Computed values

[r²SCAN] Zn7P10 in Fdd2 (remark: signs depend on the cell's orientation): bare electronic contribution to r13 = -0.12 pm/V, bare electronic contribution to r51 = -0.12 pm/V, bare electronic contribution to r23 = 0.11 pm/V, bare electronic contribution to r33 = -0.25 pm/V, bare electronic contribution to r42 = 0.11 pm/V